Calculated properties

polar orthorhombic (Pca21) HfO2 with Y on 12.5% of the cation sites and compensating vacancies on 3.12% of the O sites, clamped to the polar phase's (001) plane at +2% biaxial strain, in its own lowest orientation, one quasi-random Hf28Y4O62 cell
functional: HSE06 on r²SCAN+rVV10 geometries
remark: not checked against measurements
highest filled level relative to the polar Pca21 film's (aligned at the anions): -0.02 eV
lowest empty level relative to the polar Pca21 film's (aligned at the anions): 0.03 eV

tetragonal P42/nmc HfO2 with Y substituting 6.25% of the cation sites and charge-compensating vacancies on 1.56% of the O sites, epitaxially strained to the (001) plane of the polar phase at +3% biaxial strain, in its own lowest-energy orientation, single Hf30Y2O63 SQS
functional: HSE06 on r²SCAN+rVV10 geometries
remark: not checked against measurements; the tetragonal cell is distorted, and is tetragonal only on average
highest filled level relative to the polar Pca21 film's (aligned at the anions): -0.08 eV
lowest empty level relative to the polar Pca21 film's (aligned at the anions): 1.06 eV

antipolar orthorhombic (Pbca) ZrO2 with Nd on 6.25% of the cation sites and compensating vacancies on 1.56% of the O sites, clamped to the polar phase's (111) plane at 0% biaxial strain, in its own lowest orientation, one quasi-random Zr30Nd2O63 cell
functional: HSE06 on r²SCAN+rVV10 geometries
remark: not checked against measurements; 4f levels left out
highest filled level relative to the polar Pca21 film's (aligned at the anions): -0.09 eV
lowest empty level relative to the polar Pca21 film's (aligned at the anions): 0.07 eV

antipolar Pbca phase of Hf0.5Zr0.5O2 with Mg substituted on 6.25% of the cation sites and 3.12% of the O sites vacant for charge compensation, epitaxially strained to the (111) plane of the polar phase at +2% biaxial strain, in its own lowest-energy orientation, single Hf15Zr15Mg2O62 SQS
functional: HSE06 on r²SCAN+rVV10 geometries
remark: not checked against measurements
highest filled level relative to the polar Pca21 film's (aligned at the anions): -0.03 eV
lowest empty level relative to the polar Pca21 film's (aligned at the anions): -0.23 eV

non-polar orthorhombic (Pbcn) HfO2 with N on 3.12% of the anion sites and compensating vacancies on 1.56% of the O sites, clamped to the polar phase's (111) plane at +2% biaxial strain, in its own lowest orientation, Hf32O61N2 cell
functional: HSE06 on r²SCAN+rVV10 geometries
remark: not checked against measurements
highest filled level relative to the polar Pca21 film's (aligned at the anions): -0.12 eV
lowest empty level relative to the polar Pca21 film's (aligned at the anions): 0.06 eV

tetragonal P42/nmc HfO2 with Lu substituting 6.25% of the cation sites and charge-compensating vacancies on 1.56% of the O sites, epitaxially strained to the (111) plane of the polar phase at -2% biaxial strain, in its own lowest-energy orientation, single Hf30Lu2O63 SQS
functional: HSE06 on r²SCAN+rVV10 geometries
remark: not checked against measurements; the tetragonal cell is distorted, and is tetragonal only on average
highest filled level relative to the polar Pca21 film's (aligned at the anions): -0.08 eV
lowest empty level relative to the polar Pca21 film's (aligned at the anions): 0.97 eV